First-principles data

DFT (r2SCAN) run on Pd5PtAg2 [P2/m, No. 10] finished: lattice constant a = 4.807 Å, lattice constant b = 2.789 Å, lattice constant c = 9.364 Å, density = 12.67 g/cm³, mean distance to the nearest neighbour = 2.778 Å, β of the conventional cell = 100.2 °
GAM run on BaScPdCd [R3m, No. 160] (remark: doubtful: it relaxed to a cell whose proportions differ from the given one's by over 8%) finished: volume = 30.3 Å³/atom
DFT (LDA) run on SnMo2S5Se [Cm, No. 8] finished: calculated band gap = 0.00 eV
DFT (LDA) run on Mg2CdC3N6 [C2/m, No. 12] (remark: doubtful) finished: mean electron effective mass = 1.12 m_e
DFT-PBEsol run on Sr2AuN [R-3m] (remark: doubtful: two programs disagree under PBEsol) finished: hole mass (harmonic mean over directions) = 2.022 m_e
DFT-PBEsol run on LuIrCoIn [Imm2] finished: volume = 16.4 Å³/atom
hybrid DFT (HSE06) run on PbHfO3 [R3m, No. 160], biaxial ε_∥ = -2.25%, (0001) plane finished: strain normal to the (0001) plane = 1.901 %
EAM (force field) run on NiCu4 [I4/m, No. 87], +2.4% (001) biaxial strain, out-of-plane dimension fixed finished: energy relative to the unstrained cell = 12.51 meV/atom, mean in-plane stress, positive in tension = 6.827 GPa
HISS run on ordered PbSe0.5Te0.5 [P4/nmm, No. 129] finished: lowest optical phonon at the zone centre (negative if imaginary) = -47.40 cm⁻¹
DFT-PBEsol run on Ti2RhZn [Fm-3m, No. 225] finished: lowest optical phonon at the zone centre (negative if imaginary) = 93.69 cm⁻¹
DFT (r2SCAN) run on GaAl5N6 [P31m, No. 157] finished: calculated smallest direct gap = 4.431 eV
r²SCAN+D3(BJ) run on SrAlInSnO6 [R3] finished: volume = 14.3 Å³/atom